Simulation summary

According to SevenNet-l3i5 (machine-learned potential), TaCoNi2 in Pmmn has a shear modulus (Hill average) of 57.98 GPa, a Young's modulus (Hill average) of 158.7 GPa, an energy relative to the Amm2 structure of 7.00 meV/atom, a Poisson's ratio (Hill average) of 0.369, a longitudinal speed of sound in a polycrystal of 4.789 km/s and a transverse speed of sound in a polycrystal of 2.183 km/s.